Relaxed structures from a DFT study of the gas-phase protolysis Zr(CH3O)Cl3 + CH3OH → Zr(CH3O)2Cl2 + HCl

They can include metastable forms and fragments. Learned potentials proposed many of the starting structures.

The reactants' complex (2 C, 3 Cl, 7 H, 2 O and 1 Zr atoms, singlet), relaxed in ωB97X-D3(BJ):
15
pbc="F F F"
Zr -0.152 -0.029 -0.263
C -0.413 0.654 -3.452
H -1.48 0.595 -3.72
H 0.153 -0.071 -4.06
H -0.043 1.67 -3.667
O -0.247 0.366 -2.091
Cl -2.502 -0.308 0.096
Cl 1.372 -1.843 -0.334
Cl 0.818 1.975 0.544
C 0.774 -0.5 2.971
H 1.695 -0.837 2.479
H 0.891 0.545 3.298
H 0.555 -1.156 3.826
O -0.274 -0.605 1.994
H -1.147 -0.455 2.379
